Simulation summary

* α-quartz SiO2, Hf_Si–N_O center: r²SCAN lowest obtained energy ΔE_min at 3.53 Å defect spacing and charge -1, measured from the closest-pair configuration -0.68 eV, lowest obtained energy ΔE_min at 3.62 Å defect spacing and charge -1, measured from the closest-pair configuration -0.83 eV